First-principles data

O2Si (space group Fd-3m, no. 227) by r2SCAN meta-GGA → net magnetic moment μ 0.0 Bohr magnetons per atom
Pd3SrZn2 (space group P-3m1, no. 164) by r2SCAN meta-GGA → net magnetic moment μ 0.0 Bohr magnetons per atom
AlTi2 (space group I4/mmm, no. 139) by r2SCAN meta-GGA → net magnetic moment μ 0.0 Bohr magnetons per atom
BeGeSr (space group P63/mmc, no. 194) by r2SCAN+rVV10 → net magnetic moment μ 0.0 Bohr magnetons per atom
KLi3Se2 (space group C2/m, no. 12) by r2SCAN+rVV10 → net magnetic moment μ 0.0 Bohr magnetons per atom
CdIn2Y (space group P4/mmm, no. 123) by DFT (PBE) → net magnetic moment μ 0.0 Bohr magnetons per atom
BiSbSe2S (space group Pnma) by r2SCAN+rVV10 → net magnetic moment μ 0.0 Bohr magnetons per atom
As2LiPd2Y (space group P-3m1, no. 164) by r2SCAN meta-GGA → net magnetic moment μ 0.0 Bohr magnetons per atom
H10LaRe (space group P-6m2, no. 187) by r2SCAN meta-GGA → net magnetic moment μ 0.0 Bohr magnetons per atom
Sb4Sn5Te3 (space group P3m1, no. 156) by rev-vdW-DF2 → net magnetic moment μ 0.0 Bohr magnetons per atom
Br3Cd2GaTe2 (space group P3m1, no. 156) by r2SCAN meta-GGA → net magnetic moment μ 0.0 Bohr magnetons per atom
GeLi (space group I41/amd, no. 141) by r2SCAN meta-GGA → net magnetic moment μ 0.0 Bohr magnetons per atom
S2SeZr2 (space group C2/m, no. 12) by DFT (PBEsol) → net magnetic moment μ 0.0 Bohr magnetons per atom
Pd4HgIn3 (space group Im-3m) by r2SCAN meta-GGA → net magnetic moment μ 0.0 Bohr magnetons per atom
LiBaSn3 (space group R-3m) by r2SCAN meta-GGA → net magnetic moment μ 0.0 Bohr magnetons per atom
GeP2PbSe6 (space group P21, no. 4) by r2SCAN meta-GGA → net magnetic moment μ 0.0 Bohr magnetons per atom
O2SnTh2 (space group I4/mmm, no. 139) by DFT (PBEsol) → net magnetic moment μ 0.0 Bohr magnetons per atom
Au2Cl5Cs2 (space group I-42m, no. 121) by rev-vdW-DF2 → net magnetic moment μ 0.0 Bohr magnetons per atom
EuS2 (space group I4/mcm, no. 140) by r2SCAN meta-GGA (remark: the magnetic order is undecided) → net magnetic moment μ 2.3 Bohr magnetons per atom
Sn2P2S6 (space group R-3) by r2SCAN+rVV10 → net magnetic moment μ 0.0 Bohr magnetons per atom
Re2O5N (space group P4/mmm) by r2SCAN meta-GGA → net magnetic moment μ 0.0 Bohr magnetons per atom
BaGa4 (space group I4/mmm, no. 139) by r2SCAN meta-GGA → net magnetic moment μ 0.0 Bohr magnetons per atom
NiRb2Te2 (space group Immm, no. 71) by r2SCAN meta-GGA → net magnetic moment μ 0.0 Bohr magnetons per atom
Cu3Se4V (space group Pmn21, no. 31) by r2SCAN meta-GGA → net magnetic moment μ 0.0 Bohr magnetons per atom